Computed values

1. amorphous InGaZnO_x (In/Ga/Zn molar ratio 10/1/1), O atom (of those within 4 Å) whose 1s level changes most at an O vacancy (charge 0): LAK with a full core hole on r2SCAN geometries (remark: such values missed their lab check; a learned potential made the glass; some sites may ionize in a larger cell; some sites aren't minima in HSE06; some sites include a lasting rearrangement of the glass) mean change in the oxygen K-edge X-ray absorption onset energy of the same atom on introducing the defect (4 sites coordinated to 2 In and 1 Ga) -0.51 eV, O K-edge XAS onset shift versus the same atom in the defect-free cell, averaged over 6 sites with 3 In neighbours -0.44 eV, O K-edge XAS onset shift versus the same atom in the defect-free cell, averaged over 8 sites with 4 In neighbours -0.46 eV, ⟨ΔE_centroid⟩ (O K-edge XAS, same atom with defect minus without, mean over 26 sites) -0.11 eV, defect-induced shift of the O K-edge XAS centroid for the same atom (lowest of 26 sites) -0.63 eV, O K-edge absorption centroid shift relative to the same atom without the defect, maximum over 26 sites 0.42 eV
2. InGaZnO4 (amorphous, low density, 4.75 g/cm³), O atom (neighbours Ga at 1.87 Å (which has 4 O), In at 2.11 Å (4 O), In at 2.12 Å (5 O); 3.29 Å from the defect) at an O vacancy (charge 0; the missing O was bonded to 3 In and 1 Ga; nearest metals In at 1.6 Å, In at 2.2 Å, In at 2.5 Å, Ga at 2.6 Å and Zn at 3.4 Å): r2SCAN with half a core hole (remark: such values missed their lab check; a learned potential made the glass) oxygen K-edge absorption threshold shift ΔE relative to the same atom in the absence of the defect -0.69 eV, E_centroid(with defect) − E_centroid(without defect) for the same atom's O K-edge absorption 0.34 eV
3. amorphous In-Ga-Zn oxide (In:Ga:Zn = 5:1:3), O atom (neighbours Ga at 1.85 Å (which has 4 O), Zn at 2.04 Å (4 O), In at 2.11 Å (5 O), Zn at 2.26 Å (4 O); 3.52 Å from the defect) at an O vacancy (charge +2; the missing O was bonded to 1 In, 1 Ga and 1 Zn; nearest metals Ga at 1.8 Å, Zn at 2.1 Å, In at 2.4 Å, Zn at 3.3 Å and In at 3.4 Å): r2SCAN with a full core hole (remark: such values missed their lab check; a learned potential made the glass) oxygen K-edge absorption threshold shift ΔE relative to the same atom in the absence of the defect 0.56 eV, E_centroid(with defect) − E_centroid(without defect) for the same atom's O K-edge absorption -0.45 eV
4. amorphous In-Zn mixed oxide with a molar In-to-Zn ratio of 2:1, O atom (of a hydroxyl; neighbours In at 2.23 Å (which has 5 O), In at 2.25 Å (5 O), In at 2.29 Å (6 O); H at 0.993 Å; 0.99 Å from the defect) at interstitial H (charge +1; as a hydroxyl; nearest metals Zn at 2.3 Å, In at 2.6 Å, In at 2.7 Å, In at 2.8 Å and In at 3.0 Å): r2SCAN with a full core hole (remark: such values missed their lab check; a learned potential made the glass) oxygen K-edge absorption threshold shift ΔE relative to the same atom in the absence of the defect 1.96 eV, E_centroid(with defect) − E_centroid(without defect) for the same atom's O K-edge absorption 1.13 eV